Simulation summary

antiparallel CdBr2/InSe heterobilayer with AbbA BaC stacking (CdBr2 on top), anion positions in capital letters, lowest plane first, strained to remove the lattice mismatch by r2SCAN+rVV10 (remark: not checked against measurements) -> interlayer gap Δz between the interfacial atomic planes 3.189 Å, potential step (top vacuum minus bottom vacuum) 64.5 mV, interlayer shear frequency ωS in the rigid-layer model 12.7 cm-1, interlayer breathing mode of rigid layers 24.9 cm-1, sheet density of electrons donated by the lower layer to the upper layer -1.67 ×10¹² cm⁻²
wurtzite CdS in P6_3mc, Mo interstitial, μi = μi(pure element) for every species by r2SCAN+rVV10 with HSE06 band edges (remark: a lower state may be missing; an unsure finite-size correction; not checked against measurements) -> E_form (EF at midgap) 2.61 eV, thermodynamically stable charge state at EF = E_VBM + Eg/2 3 e
monoclinic ZrO2, Si substituting for Zr next to C substituting for O, charge +4, at a 3-fold site of O, C1 symmetry, local vibrational mode: the highest of 3, mainly a stretch of O-C by r2SCAN (remark: its lab check passed, but had no case like this) -> change in harmonic wavenumber when the defect's carbon-12 atom is replaced by carbon-13 -37.0 cm-1, change in harmonic vibrational frequency on ¹⁸O labelling of one ¹⁶O lying 1.26 Å from the C of the defect -30.4 cm-1
layer of I adatoms on the (110) surface of NiAl with mixed Al-Ni termination, 0.94 nm² of surface per periodic cell by rev-vdW-DF2 (remark: not checked against measurements) -> integral formation energy per adsorbate at 7.5 nm⁻², referred to gaseous I2 -1.35 eV, integral formation energy per adsorbate at 8.5 nm⁻², referred to gaseous I2 -1.25 eV